DFT results

Q: What does hybrid DFT (HSE06) give for Mg2 Pd3 Sc4 Zn3 [Imm2, No. 44] (remark: doubtful: it includes the strain energy of another functional's geometry)?
A: The enthalpy of mixing ΔH_mix from the Fm-3m end members Sc₂PdZn and Mg₂PdZn is -11.15 meV atom⁻¹.